Computed values

Sc₆IrAg₅ intermetallic (Cmmm, orthorhombic); r2SCAN meta-GGA; unscreened Drude plasma energy: 4.24 eV; unscreened plasma energy (minimum over polarisation directions): 3.67 eV; lowest-energy plasmon: 11.40 eV; localised surface plasmon Q factor (−ε1/ε2) for 633 nm light: 0.41; absorptance averaged over the solar spectrum in the opaque limit: 42 %; visible light transmittance of a 10 nm film: 51 %
tetragonal Ni₁₂P₅; r2SCAN meta-GGA; unscreened Drude plasma energy: 3.18 eV; unscreened plasma energy (minimum over polarisation directions): 2.98 eV; localised surface plasmon Q factor (−ε1/ε2) for 633 nm light: 0.15; absorptance averaged over the solar spectrum in the opaque limit: 44 %; visible light transmittance of a 10 nm film: 28 %; average interband ε₂ between 800 and 2500 nm: 35
La₆In₂CO (Fm3̄m, cubic); r2SCAN meta-GGA; unscreened Drude plasma energy: 3.03 eV; lowest-energy plasmon: 8.87 eV; localised surface plasmon Q factor (−ε1/ε2) for 633 nm light: 0.22; absorptance averaged over the solar spectrum in the opaque limit: 47 %; visible light transmittance of a 10 nm film: 31 %; average interband ε₂ between 800 and 2500 nm: 23
Ba₂Pt₃ZnSn₄ intermetallic (P4̄m2, tetragonal); r2SCAN meta-GGA; unscreened Drude plasma energy: 4.48 eV; unscreened plasma energy (minimum over polarisation directions): 3.46 eV; lowest-energy plasmon: 11.66 eV; localised surface plasmon Q factor (−ε1/ε2) for 633 nm light: 0.47; absorptance averaged over the solar spectrum in the opaque limit: 40 %; visible light transmittance of a 10 nm film: 34 %